Simulation summary

Calculations on tetragonal bismuth oxychloride (001) on top of hexagonal molybdenum diselenide (0001) with r2SCAN+rVV10 yield an interfacial work of separation of 0.267 J/m^2, a closest atomic contact across the interface of 3.51 angstrom and an interface dipole Δ of -0.0393 eV.

Calculations on orthorhombic platinum monogermanide (001) on top of orthorhombic ScAlN2(100) [wurtzite (11-20)] with r2SCAN+rVV10 (remark: this method failed a lab check: work of separation) yield an interfacial work of separation of 1.97 J/m^2.

Calculations on orthorhombic Cu2SnTe3(010) on top of cubic aluminum arsenide (100) with r2SCAN+rVV10 (remark: this method failed a lab check: work of separation) yield an interfacial work of separation of 1.28 J/m^2.

Calculations on rock-salt sodium iodide (110) on top of tetragonal copper gallium sulfide (110) with r2SCAN+rVV10 yield an interfacial work of separation of 0.319 J/m^2, a closest atomic contact across the interface of 2.75 angstrom and an interface dipole Δ of -1.19 eV.